Calculated properties

| Formula | Case | Theory | Remark | Mean ICOHP of the intact back bonds to Mo before the modification (surface Mo bonded to 3 Cl of the added atoms) [eV] | Mean ICOHP of the intact back bonds to Mo after the modification (surface Mo bonded to 3 Cl of the added atoms) [eV] |
|---|---|---|---|---|---|
| clean Mo(100) surface after uptake of 15.2 Cl atoms/nm² | 0.79 nm² surface cell | r2SCAN+rVV10 | a rebuilt layer, which a real surface needn't reach; from a provisional projection; r2SCAN+rVV10's magnetism here may be an artefact | -2.21 | -1.83 |